PBE run on Al2PSb (P3m1) finished: GH = 34.51 GPa, VRH Young's modulus = 87.12 GPa, C11 = 110.3 GPa, C12 = 39.43 GPa, C13 = 29.51 GPa
PBEsol run on rock-salt magnesium monoxide finished: GH = 127.5 GPa, VRH Young's modulus = 302.8 GPa, Poisson's ratio (Hill) = 0.187, longitudinal acoustic velocity (polycrystalline average) = 9.608 km/s, transverse sound velocity vt of the polycrystalline aggregate = 5.962 km/s, θD from the mean sound velocity = 929.7 K; vs observed: shear modulus 129 GPa (isotropic-solid value), Young's modulus 310 GPa (NaCl type, polycrystal), Poisson's ratio 0.18 (rock salt, 293 K), longitudinal speed of sound 9.7 km/s (periclase, 298 K, VRH aggregate from single-crystal moduli), transverse speed of sound 6.049 km/s (rock salt, 300 K, Hill average from single-crystal constants, ultrasonic pulse), Debye temperature 946 K (limit as T approaches 0 K)